First-principles data

compound & space group & functional & remark & result \\
\hline
intermetallic ZrScPd4Zn6 & I4mm & N12 & - & formation enthalpy -0.45 eV/atom \\
CdHg2Zn2O5 (cadmium mercury zinc oxide) & R3m & SevenNet-0 (machine-learned potential) & - & formation enthalpy -0.83 eV/atom \\
GaSbSe4 & P-42c & DFT-LDA & doubtful: it relaxed to a cell whose proportions differ from the given one's by over 8% & calculated minimum direct band gap 1.022 eV \\
Ca2AlTaO6 & Fm-3m & MACE-MPA-0 (machine-learned potential) & - & B0 171 GPa \\